First-principles data

Calculations on vacancy-mediated migration of Co in NTi₂ [#136] (on the Ti sublattice, in a pair with one Ti vacancy) with optB86b-vdW on r2SCAN geometries yield a magnetic moment of Co in the lowest-energy state of 0.0 Bohr magnetons. With r2SCAN+rVV10, we obtain for an Al atom (in C2H6Al; bonded to 2 C, and to 3 Rh of the surface) of reacted AlHMe2 (split into C2H6Al (on Rh) and H (on Rh)) on clean (111) surface of rhodium (adsorbed at an areal density of 1.01/nm²) (remark: other products may be lower) a d_min(Al–C) of 1.94 Å, a max. Al-C bond distance of 2.34 Å, a shortest Al–Rh_surf bond distance of 2.43 Å, a maximum bond length r_max(Al–Rh_surf) of 2.49 Å and a z − z(top heavy atom of the adsorbate-free surface) of 2.0 Å. With DD-PBE0, we obtain for an O vacancy in amorphous In-Ga oxide (In:Ga = 1:5) (180-atom sample no. 7, Fermi level at the conduction band minimum, against ½O2) (remark: a learned potential made the glass; not checked against measurements) a sum of the lowest formation energy and the long-range migration barrier, charge +2 of 5.26 eV. Calculations on the etch step (*O)Si(OH)3 + H2O(g) + NH3(g) → *OH + NH3(g) + Si(OH)4(g) (H2O breaking the last Si-O back bond, with NH3 as the proton's relay; once the site has reacted with 1 H2O) on hydroxylated α-quartz SiO₂(0001) (9.7 geminal silanols/nm²) (lateral cell size: 1.44 nm²) with rev-vdW-DF2//r2SCAN+rVV10 (remark: r2SCAN+rVV10 missed its lab check on barriers) yield a forward barrier from the adsorbed state of 0.93 eV and an ETS (relative to separated reactants) of -0.35 eV.